Calculated properties

crystal & space group & system & functional & result \\
\hline
MgPbF4 & P4/mmm & - & DFT-PBE & electron effective mass 0.91 m_e \\
C1 Hf1 Mo1 N1 & P3 & - & revTPSS & density of states within about 0.4 eV of the Fermi level 0.305 states/eV per atom \\
Al1 N3 Sc2 & C2/m & (001) surface, 5.9 Å thin film & DFT-r2SCAN & mean distance to the nearest neighbour 1.952 Å; distance between the film's outermost nuclei 4.674 Å; shortest distance between two atoms 1.896 Å \\
TaW & Cmmm & (010) surface, 18.5 Å film & DFT-PBE & density of states within about 0.2 eV of the Fermi level 0.816 states/eV per atom \\